Be3ScN3 (P63/mmc, #194) by LAK → magnetic moment 0.00 μB per atom
VMo2Ge2 (P4/mbm, #127) by r2SCAN → volume 15.1 Å³/atom
Mg2(CH2O2N)(BO3) (Ama2) by r2SCAN+rVV10 → volume 13.1 Å³/atom
WMo6Re2C9 (P321, #150) by r2SCAN → ρ 11.17 g/cm3, energy above the convex hull of competing phases 2 meV atom⁻¹, cohesive energy 7.11 eV/atom, D(E_F) 0.15 per eV per atom
Ba3Ir2O9 (R-3c, #167) by r2SCAN → ρ 7.64 g/cm3, energy above the convex hull of competing phases -28 meV atom⁻¹, cohesive energy 5.17 eV/atom
Ge3N4 (Pnma) by r2SCAN → volume 11.8 Å³/atom
GeReTeS2 (P21/c, #14) by vdW-DF-cx → ρ 6.90 g/cm3, energy above the convex hull of competing phases 158 meV atom⁻¹
high-temperature V3O5 (C2/c, #15) by r2SCAN+U → formation enthalpy -2.50 eV/atom; vs lab value: V3O5 (P2/c): formation enthalpy -462 kcal/mol (298 K)
CuCoCr2Te6 (P-62m, #189) by r2SCAN+rVV10 → formation enthalpy -0.15 eV/atom
Fe3CoAl4 (P4/mmm), (104) surface by r2SCAN → surface energy σ 2.09 J/m²
Nb2V4InSn (Amm2, #38) by r2SCAN → formation enthalpy -0.15 eV/atom
NaYIrH6 (F-43m, #216) by r2SCAN → shear modulus 35 GPa, Young's modulus 89 GPa